compound & system & functional & remark & net unpaired spin inside the atomic Voronoi polyhedron [electrons] \\
\hline
4H-SiC & (V_Si–N_C) defect complex, 4H polytype, charge 0, spin 3/2, on the hexagonal site of C and the quasi-cubic site of Si, about Cs symmetry, nucleus: Si with 4 C at 1.84 to 1.89 Å, 1.84 Å from the atom with the most spin, mean of 3 alike & r²SCAN on HSE06 geometries & a state with opposed spins is lower; not HSE06's ground state & 0.006 \\
monoclinic HfO2 & (V_O–Ti_Hf) defect complex, charge 0, spin 1, on the O site with 3 Hf at a mean 2.08 Å, about C1 symmetry, nucleus: Hf with 7 O at 2.06 to 2.26 Å, 3.33 Å from the atom with the most spin & r²SCAN on HSE06 geometries & - & 0.010 \\